Computed values

[r2SCAN+rVV10] alpha-MoO3 (Pnma), Au on Mo's site (remark: the spin is unsure): Au local moment for q = +1 (PAW sphere) = 0.22 Bohr magnetons, Au local moment for q = 0 (PAW sphere) = -0.04 Bohr magnetons, Au local moment for q = -4 (PAW sphere) = 0.52 Bohr magnetons